Q: What does DFT-PBEsol give for Al2Ni2VTa (space group P-4m2)?
A: The bulk elastic modulus is 162 GPa.

Task: estimate the WC result for W3V2TaC3 (space group P3m1) (lattice parameters set to TaNb2W3C3 values).
Answer: electronic density of states near the Fermi level (within about 0.2 eV) 0.450 states/eV per atom

Q: What does DFT-PBEsol give for ScHfSnN (space group P-3m1)?
A: The volume per atom is 16 Å³/atom.

Task: estimate the DFT-r2SCAN result for IrLu (space group P6_3/mmc) (+2.4% strain along the [0001] axis, no transverse cell relaxation).
Answer: calculated E_gap 0.0 eV

Q: What does PET-OMAD-S (machine-learned potential) give for Ba2MgTe2Cl2 (space group I4/mmm)?
A: The C11 is 50.98 GPa, the C12 is 11.79 GPa, the C13 is 22.31 GPa, the C33 is 56.21 GPa and the C44 is -1.66 GPa.

Task: estimate the r2SCAN+D3(BJ) result for Zn2Ca2SeS3 (space group C2).
Answer: calculated E_gap 2.9 eV

Task: estimate the DFT-HSE06 result for InAu2Pd (space group F-43m).
Answer: electronic density of states near the Fermi level (within about 0.2 eV) 0.270 states/eV per atom, avg. Fermi velocity vF 13.99 10⁵ m/s and ΔE (vs. P4/mmm phase) 15.78 meV per atom

Q: What does DFT-PBEsol give for ZrHfB4 (space group Immm)?
A: The minimum optical phonon frequency ω_min at the Γ point (imaginary modes negative) is 202.3 cm-1, the e-ph coupling constant is 0.118 and the mean free path of electrons at 300 K is 49.42 nm.